H$_2$S adsorbed on InP(100)-(2×2), ending in P dimers with one H each, molecular adsorbate, areal density 0.72 nm⁻² by HSE06-D3//r2SCAN+rVV10 (remark: not checked against measurements) -> adsorption energy (negative if bound) -0.45 eV
atomic Cl adsorbed on clean Si(100)-p(2×2) with buckled dimers, coverage of 0.85 nm⁻² by r2SCAN+rVV10 -> net Bader charge on the adsorbate -0.78 e, vacuum level shift on adsorption 0.10 eV, magnitude of the adsorbate's Hirshfeld spin moment 0.00 μB
dissociation of adsorbed SiHF$_3$ into SiF$_3$* and H* on Si-terminated Mo$_3$Si(110) by optB88-vdW//rev-vdW-DF2 (remark: not checked against measurements) -> reaction energy (each species adsorbed separately) -0.02 eV
amorphous InGaZnO$_4$ quenched at 3 K/ps, O atom (bonded to 1 In, 1 Ga and 2 Zn; 2.52 Å from the defect) at an O vacancy (charge +2; the missing O was bonded to 2 Ga and 2 Zn; nearest metals Ga at 2.1 Å, Zn at 2.2 Å, Zn at 2.3 Å, Ga at 2.3 Å and In at 3.4 Å) by r²SCAN (remark: not checked against measurements; a learned potential made the glass; without the cell's charged background, about 0.2 eV higher per unit of positive charge; with the core hole its sign may differ) -> initial-state O 1s binding-energy shift (relative to its element's mean in the defect-free film) 0.82 eV, initial-state O 1s binding-energy shift (relative to the same atom without the defect) 0.72 eV
amorphous In-Ga-Zn-O (In:Ga:Zn = 1:1:4), O atom (bonded to 4 Zn; 3.17 Å from the defect) at an O vacancy holding two H (charge +2; as one H on metal and a hydroxyl; the missing O was bonded to 2 Ga and 1 Zn; nearest metals Ga at 1.8 Å, Zn at 1.9 Å, Ga at 2.0 Å, Ga at 3.2 Å and Ga at 3.4 Å) by HSE06 on r2SCAN geometries (remark: such values missed their lab check; a learned potential made the glass) -> quadrupole coupling C_Q of ¹⁷O -2.72 MHz
beta-Si$_3$N$_4$, Fe$_\text{i}$, charge -2, spin 1, about Cs symmetry, nucleus: N with 4 Si at 1.80 to 1.89 Å, 2.78 Å from the atom with the most spin by r2SCAN on HSE06 geometries (remark: in a test radical the isotropic part was over 25% off the all-electron value) -> isotropic ¹⁴N hyperfine coupling a -7.44 MHz, axial ¹⁴N hyperfine coupling b (A∥ = a + 2b) -0.58 MHz
Hf-Mo compound HfMo$_2$ (#194), DFT-r2SCAN optimised crystal structure by r2SCAN + spin-orbit coupling -> ballistic conductance per area (across the (0001) plane) 0.404 ×10¹⁵ S/m², ballistic conductance per area (across the (10-10) plane) 0.496 ×10¹⁵ S/m², ballistic conductance per area (across the (11-20) plane) 0.501 ×10¹⁵ S/m², ballistic conductance per area (across the (10-11) plane) 0.503 ×10¹⁵ S/m²
the aqueous cleavage of the Si-O bond of Si(OH)2F-OSi(OH)3 (a cluster model of SiO2) by NH2OH (by its O), 3 further explicit waters, etchant at 1 mol/L, an alternative to the lowest path found, associative path by PBE0-D3(BJ)/SMD//B3LYP-D4 (remark: this method missed its lab check) -> Gibbs energy barrier at 25 °C (largest rise from the reactants or any minimum reached first) 74.1 kJ/mol
sinoite (Si$_2$N$_2$O), V$_\text{Si}$–V$_\text{O}$, charge -1, spin 1/2, about C1 symmetry, nucleus: Si with 1 O at 1.63 Å and 3 N at 1.69 to 1.76 Å, 1.69 Å from the atom with the most spin by HSE (remark: the isotropic part lacks core polarization) -> principal ²⁹Si hyperfine value (smallest in size) 27.6 MHz, principal ²⁹Si hyperfine value (middle in size) 34.0 MHz, principal ²⁹Si hyperfine value (largest in size) 35.0 MHz
MoSi2 (I4/mmm), randomly placed B atoms on Si sites, 12.2 per 100 lattice sites, or 18% of the Si sites, atoms at rest, averaged over directions by LDA + Kubo-Greenwood on PBEsol geometries (remark: not checked against measurements; the host has few or slow carriers, so it may be off severalfold) -> residual resistivity 69.9 μΩ cm, residual resistivity per defect concentration 5.7 μΩ cm per % of sites
NH2 adsorbed on Ir(111) precovered with 9.7 F per nm², 1.03 nm² cell by rev-vdW-DF2 -> shortest bond from adsorbate N to surface Ir 2.08 Å, longest N-H bond length within the adsorbate 1.04 Å
zinc blende AlP, C$_\text{Al}$, defect charge of +1 by r2SCAN + T-matrix (remark: not checked against measurements; the defect's scattering is probably a little low; a weak resonance can come from the cell's size) -> resonant phonon-scattering frequency 6.6 THz
low quartz (SiO$_2$), P$_\text{Si}$–F$_\text{O}$, charge +1, spin 1/2, about C1 symmetry, nucleus: O with 1 P at 1.53 Å and 1 Si at 1.68 Å, 1.53 Å from the atom with the most spin by PBEsol on HSE06 geometries (remark: this charge is never the stable one) -> isotropic ¹⁷O hyperfine coupling a -59.7 MHz, axial ¹⁷O hyperfine coupling b (A∥ = a + 2b) -18.3 MHz, quadrupole coupling eQVzz/h of ¹⁷O -6.76 MHz, net spin on the atom (in its Voronoi cell) 0.106 electrons
polar orthorhombic (Pca21) Hf$_{0.5}$Zr$_{0.5}$O$_2$, (101)-oriented film, ε = -1% (biaxial), one Hf$_{16}$Zr$_{16}$O$_{64}$ special quasirandom structure, monodomain, x1 along the long cell axis, x3 along P referenced to fluorite by r2SCAN+rVV10 (remark: not checked against measurements) -> piezoelectric constant d33,f of a clamped film (along its normal) -4.46 pm/V
a-Al$_2$O$_3$ with a surface OH coverage of 7.2 per nm², reaction Ru(tmm)(CO)3 → Ru(tmm)(CO)2* + CO (Ru(tmm)(CO)3 = tricarbonyl(trimethylenemethane)ruthenium) at a full inhibitor layer of acetylacetone (enol) (bound by Hacac + OH* → C5H7O2* + H2O; 3.6 per nm²), 1.11 nm² periodic slab, gas held at 10 Pa by transition-state theory on HSE06-D3(BJ)//r2SCAN+rVV10 (remark: not checked against measurements; a higher saddle may lie on the way; a surface atom is drawn up, over an unknown barrier; an unconfirmed saddle; one patch of a glass that a learned potential made; the slab has a lower form; with estimated vibrations) -> log10 of the rate constant of the reaction from the adsorbed state in s⁻¹ (250 °C) -14.7
monolayer WS$_2$ with an adsorbed Mo_2 cluster, lowest-energy structure found, unreacted with the surface by HSE06+D3(BJ)//r2SCAN+rVV10 (remark: the same calculation in r2SCAN+rVV10 missed its lab check) -> binding energy per atom against isolated adatoms (positive if bound) 0.99 eV, energy to detach one atom as an isolated adatom 1.98 eV, binding energy per atom against free atoms (positive if bound) 2.04 eV